compound & space group & case & method & result \\
\hline
K3NaTe2O8 & P-3m1 & - & r²SCAN & Voigt–Reuss–Hill shear modulus 15.59 GPa; Young's modulus E in the Hill approximation 40.11 GPa; elastic stiffness coefficient c$_{11}$ 53.63 GPa; elastic stiffness coefficient c$_{12}$ 20.75 GPa; elastic stiffness coefficient c$_{13}$ 11.77 GPa \\
ordered In0.25Ga0.25Al0.5N & P-6m2 & at p = 4 GPa & r2SCAN+D3(BJ)-ATM+SOC & mean atomic volume 11.2 A^3/atom \\